Computed values

Crystal, Symmetry, System, Theory, Remark, Result
PdTi₂Ge₂ (palladium titanium germanide), #127, "(100)-oriented surface, 12.8 Å film", DFT (PBEsol), -, DOS within ~0.2 eV of E_F 0.879 states/eV per atom
SrAu₆Ge (strontium gold germanide), #166, "(101̄0)-oriented surface, 9.9 Å film", WC, -, DOS within ~0.2 eV of E_F 0.319 states/eV per atom
RuPt, R-3m, "(10-11) surface, 9.3 Å film", DFT (r2SCAN), -, DOS within ~0.2 eV of E_F 1.070 states/eV per atom
IrCu, C2/m, "(100) surface, 10.7 Å film", mTASK, -, DOS within ~0.2 eV of E_F 1.115 states/eV per atom
Ti5PtZn2, I4/mmm, "(100) surface, 9.5 Å film", DFT (PBEsol), -, DOS within ~0.2 eV of E_F 1.379 states/eV per atom
Nb₄NiAs (niobium nickel arsenide), #124, "(101)-oriented surface, 7.8 Å film", DFT (r2SCAN), -, DOS within ~0.2 eV of E_F 0.925 states/eV per atom
intermetallic CoNiCu₃(110) surface, #107, 5.3 Å film, DFT (PBEsol), -, DOS within ~0.2 eV of E_F 0.905 states/eV per atom; electron spin polarization in an energy window around E_F -61.69 %; max. atomic spin moment m_s 1.879 Bohr magnetons
EuRhSi3, I4mm, -, PBEsol+SOC, -, DOS within ~0.2 eV of E_F 0.966 states/eV per atom; max. atomic spin moment m_s 6.364 Bohr magnetons; maximum magnitude of the site-projected orbital moment 0.450 Bohr magnetons
Y₂ScZr₃N₆ (yttrium scandium zirconium nitride), #12, "(010)-oriented surface, 4.9 Å film", r2SCAN+SOC, -, DOS within ~0.2 eV of E_F 0.426 states/eV per atom
Hf₂TaSe₆ (hafnium tantalum selenide), #148, "free-standing 2D crystal, 4 layers", rVV10, -, DOS within ~0.2 eV of E_F 0.435 states/eV per atom
intermetallic Fe₃Ni(0001) surface, #166, 6.5 Å film, DFT (r2SCAN), -, DOS within ~0.2 eV of E_F 0.590 states/eV per atom; electron spin polarization in an energy window around E_F -60.65 %; max. atomic spin moment m_s 3.137 Bohr magnetons
intermetallic Ag₄In₅, #12, -, hybrid DFT (HSE06), -, DOS within ~0.2 eV of E_F 0.269 states/eV per atom
intermetallic NiAu₄Ag, #123, -, HSEsol, -, DOS within ~0.2 eV of E_F 0.283 states/eV per atom
LaO₃ (lanthanum oxide), #63, -, rMS-RPBEl, -, DOS within ~0.2 eV of E_F 0.154 states/eV per atom
RhPt₂B (rhodium platinum boride), #59, "(100)-oriented surface, 5.6 Å film", HSE12s, "doubtful: the cells may differ in a second way, such as a distortion that only some of them made, so their differences needn't come from the stated change", DOS within ~0.2 eV of E_F 0.521 states/eV per atom
intermetallic RuRhCo, #107, -, WC, -, DOS within ~0.2 eV of E_F 1.275 states/eV per atom; mean carrier speed at the Fermi energy 3.749 10⁵ m/s; electron spin polarization in an energy window around E_F -2.45 %; max. atomic spin moment m_s 0.786 Bohr magnetons